ScSnF₅·H₂O (Cm) by r2SCAN+rVV10 -> magnetization M 0.00 Bohr magnetons per atom